HfGeO4 (Pmmm) by GGA-PBEsol → isotropic shear modulus μ (Hill approximation) 106.2 GPa, Hill-averaged Young's modulus 274.4 GPa, isotropic Poisson ratio (VRH) 0.291, longitudinal acoustic velocity (polycrystalline average) 6.760 km/s, shear sound speed (polycrystalline) 3.668 km/s
KGaSe2 (I4/mcm) by PET-MAD-S 1.6 (machine-learned potential) → isotropic shear modulus μ (Hill approximation) 18.28 GPa, Hill-averaged Young's modulus 44.59 GPa, elastic stiffness constant C11 46.87 GPa, elastic stiffness constant C12 14.86 GPa, elastic stiffness constant C13 8.00 GPa, elastic stiffness constant C33 88.85 GPa
La2Zn2AsSbO2 (P4mm) by GGA-PBEsol → isotropic shear modulus μ (Hill approximation) 35.62 GPa, Hill-averaged Young's modulus 91.51 GPa, elastic stiffness constant C11 159.5 GPa, elastic stiffness constant C12 38.45 GPa, elastic stiffness constant C13 44.49 GPa, elastic stiffness constant C33 86.75 GPa
LaAuGa6 (P4/mmm) by PET-OMAD-S (machine-learned potential) → isotropic shear modulus μ (Hill approximation) 15.56 GPa, Hill-averaged Young's modulus 43.58 GPa, elastic stiffness constant C11 80.86 GPa, elastic stiffness constant C12 75.38 GPa, elastic stiffness constant C13 59.33 GPa, elastic stiffness constant C33 108.1 GPa
MgHgSiGeAs4 (I-4) by PET-OMat-S (machine-learned potential) → isotropic shear modulus μ (Hill approximation) 26.96 GPa, Hill-averaged Young's modulus 69.42 GPa, elastic stiffness constant C11 81.82 GPa, elastic stiffness constant C12 41.52 GPa, elastic stiffness constant C13 43.18 GPa, elastic stiffness constant C33 71.45 GPa
RbLiMgS2 (I-4m2) by MACE-MPA-0+D3(BJ) (machine-learned potential) → isotropic shear modulus μ (Hill approximation) 16.61 GPa, Hill-averaged Young's modulus 40.86 GPa, elastic stiffness constant C11 64.58 GPa, elastic stiffness constant C12 5.78 GPa, elastic stiffness constant C13 11.67 GPa, elastic stiffness constant C33 42.29 GPa
Rb2Na2SeTe (P4mm) by GGA-PBEsol → isotropic shear modulus μ (Hill approximation) 10.06 GPa, Hill-averaged Young's modulus 25.63 GPa, elastic stiffness constant C11 35.23 GPa, elastic stiffness constant C12 6.59 GPa, elastic stiffness constant C13 14.31 GPa
Sc3ZnIn3Si2 (P-62m) by PET-OMAD-S (machine-learned potential) → isotropic shear modulus μ (Hill approximation) 38.60 GPa, Hill-averaged Young's modulus 100.1 GPa, elastic stiffness constant C11 135.4 GPa, elastic stiffness constant C12 67.79 GPa, elastic stiffness constant C13 50.17 GPa, elastic stiffness constant C33 134.6 GPa
AgHg2GaS4 (I-42m) by LDA → isotropic shear modulus μ (Hill approximation) 18.83 GPa, Hill-averaged Young's modulus 51.91 GPa, elastic stiffness constant C11 87.28 GPa, elastic stiffness constant C12 65.35 GPa, elastic stiffness constant C13 63.38 GPa, elastic stiffness constant C33 82.88 GPa
Au2In2S3Se (C2) by GGA-PBEsol → isotropic shear modulus μ (Hill approximation) 14.59 GPa, Hill-averaged Young's modulus 38.17 GPa, isotropic Poisson ratio (VRH) 0.308, longitudinal acoustic velocity (polycrystalline average) 2.746 km/s, shear sound speed (polycrystalline) 1.447 km/s
ZrGeO4 (Pmn21) by rigid-ion Morse (force field) → isotropic shear modulus μ (Hill approximation) 120.7 GPa, Hill-averaged Young's modulus 315.1 GPa, isotropic Poisson ratio (VRH) 0.305, longitudinal acoustic velocity (polycrystalline average) 8.699 km/s, shear sound speed (polycrystalline) 4.606 km/s, elastic-constant Debye temperature T_D 687.5 K
BaSr2GaO (P4/mmm) by SevenNet-0 (machine-learned potential) → isotropic shear modulus μ (Hill approximation) 21.74 GPa, Hill-averaged Young's modulus 55.55 GPa, elastic stiffness constant C11 67.93 GPa, elastic stiffness constant C12 32.28 GPa, elastic stiffness constant C13 26.22 GPa, elastic stiffness constant C33 69.83 GPa